Computed values

Task: estimate the PBEsol result for Al5Sb3Se3 (Pmm2).
Answer: lowest optical phonon at the zone centre (negative if imaginary) 39.92 cm⁻¹

Q: What does PET-MAD-S 1.6 (machine-learned potential) give for Au3AlSbP (P21/m)?
A: The lowest optical phonon at the zone centre (negative if imaginary) is 17.12 cm⁻¹.

Task: estimate the PBEsol result for Y₂TiIr₃ (P4/mmm).
Answer: lowest optical phonon at the zone centre (negative if imaginary) 60.32 cm⁻¹

Task: estimate the PET-MAD-S 1.6 (machine-learned potential) result for Hf2GaAl3 (R-3m).
Answer: lowest optical phonon at the zone centre (negative if imaginary) 117.4 cm⁻¹

Task: estimate the SevenNet-0 (machine-learned potential) result for AuIn4P2 (C2/m).
Answer: lowest optical phonon at the zone centre (negative if imaginary) 28.48 cm⁻¹

Q: What does SevenNet-0 (machine-learned potential) give for ordered Cs₂.₅K₀.₅P (P6̄m2)?
A: The lowest optical phonon at the zone centre (negative if imaginary) is 29.86 cm⁻¹.

Q: What does PBEsol give for rock-salt cadmium(II) oxide (+2.25% uniaxial strain along [001])?
A: The lowest optical phonon at the zone centre (negative if imaginary) is 195.1 cm⁻¹.

Q: What does MACE-MPA-0+D3(BJ) (machine-learned potential) give for ordered Ba₀.₅Sr₀.₅TiO₃ (Pmm2)?
A: The lowest optical phonon at the zone centre (negative if imaginary) is -56.01 cm⁻¹.

Task: estimate the PBEsol result for ordered Cd₀.₂₅Mg₀.₅Zn₀.₂₅S (P3m1).
Answer: lowest optical phonon at the zone centre (negative if imaginary) 40.38 cm⁻¹, mean electronic relative permittivity 5.045 and long-wavelength refractive index (mean over directions) 2.246

Task: estimate the PBEsol result for Ta4Co7Ag (R-3m).
Answer: lowest optical phonon at the zone centre (negative if imaginary) -99.76 cm⁻¹

Task: estimate the r2SCAN result for Co2Rh3Al3 (P4/mmm).
Answer: lowest optical phonon at the zone centre (negative if imaginary) 102.4 cm⁻¹

Q: What does PBEsol give for Mo6SnGe (P4/mmm)?
A: The lowest optical phonon at the zone centre (negative if imaginary) is -61.62 cm⁻¹.